{"compound": "Nb2AgAuIn2", "space_group": "#38", "method": "r2SCAN", "mean density of states in a window of roughly ±0.4 eV centred on E_F [states/eV per atom]": 0.823, "energy relative to the composition-weighted average of NbAuIn and NbAgIn in their P63/mmc forms [meV atom⁻¹]": 0.742}
{"compound": "CaMg2P2O8", "space_group": "#147", "system": "(10-11) surface plane, 7.7 Å film", "method": "PBEsol", "valence band maximum below the vacuum level [eV]": 6.59}